Simulation summary

DFT (r2SCAN) predicts that BaIn2 [P4/nmm] (-1.5% uniaxial strain along [110]) (remark: doubtful) has a lowest Γ-point phonon frequency excluding acoustic modes (imaginary reported as negative) of 50.68 1/cm.
DFT (LDA) predicts that ZrCl4 [P2/c, No. 13] (at 8 GPa) has an effective mass of electrons of 0.86 m₀.
SevenNet-l3i5 (machine-learned potential) gives CoPtAgAl [P4mm, No. 99] an arithmetic mean of the Voigt and Reuss shear moduli of 38.07 GPa, a modulus of elasticity (Hill average) of 107.3 GPa, an elastic stiffness coefficient c11 of 237.2 GPa, an elastic stiffness coefficient c12 of 153.2 GPa, an elastic stiffness coefficient c13 of 194.6 GPa and an elastic stiffness coefficient c33 of 222.4 GPa.
DFT (PBEsol) predicts that Ge2N2O [Cmc21, No. 36] (-0.8% biaxial strain in the (001) plane) has a strain energy per atom of 1.265 meV atom⁻¹ and an average in-plane stress (σ_xx + σ_yy)/2 (tensile > 0) of -1.571 GPa.
PET-OMAD-S (machine-learned potential) predicts that Hf3Zr2N5 [Immm] (-3% uniaxial strain along [010]) has a strain energy per atom of 19.46 meV atom⁻¹ and a uniaxial normal stress (compression negative) of -18.91 GPa.
DFT (PBE) gives AuCuCd2Pb2 [F222, No. 22] (+1.5% uniaxial strain along [001]) (remark: doubtful) a uniaxial normal stress (compression negative) of 0.686 GPa.
MACE-MPA-0 (machine-learned potential) predicts that Pb3HfTi2O9 [P4mm, No. 99] has a bulk modulus of 69 GPa.
DFT (PBE) predicts that PtCoSi2 [P21/m] has an average distance from the Co site to its 10 nearest neighbors of 2.537 Å.